Calculated properties

monoanion [Cu(C8H4O4)(H2O)2]⁻ in water solution, T-shaped, singlet, ligand bound by 1 carboxyl O; ligand, in any protonation state: phthalate by B3LYP-D4/C-PCM with no outer waters → copper–carboxyl oxygen bond length 1.912 Å, minimum Cu–O(H2O) bond distance 1.975 Å, longest Cu–water bond distance 2.318 Å